* amorphous silicon yttrium oxide (Y/(Si+Y) = 0.15): DFT (r2SCAN) (remark: a learned potential made the glass) per-atom formation energy -3.030 eV/atom
* amorphous silicon aluminum titanium oxide (Al/(Si+Al+Ti) = 0.44, Ti/(Si+Al+Ti) = 0.05): a learned potential volumetric mass density 2.476 g cm⁻³, atomic number density 72.634 atoms/nm³, average cation coordination number 4.156